DFT results

beta-SeO2 (#26), iridium on the selenium site (Ir(Se)) (site 2 of 2), site fraction 1/8 by HSE (remark: doubtful: it includes the strain energy of another functional's geometry) -> substitution energy 2.29 eV
Zn4STe3 (#38), neutral vacant sulfur site (Va(S)), 32-atom supercell, referenced to the pure elements by PBEsol+D3 (remark: doubtful: it includes the strain energy of another functional's geometry) -> E_f 4.24 eV
BiSc2O (#129), neutral vacant scandium site (Va(Sc)) (10-fold site), 32-atom supercell by r²SCAN -> mean outward relaxation of the nearest neighbours around the defect 0.188 Å, maximum host-atom displacement 0.188 Å
elpasolite-type FeLiK2F6 (#225), neutral lithium interstitial (Li(i)), 30-atom supercell by GGA-PBEsol -> net magnetic moment of the simulation cell (spin only) 14 μ_B, largest on-site spin moment 3.903 μ_B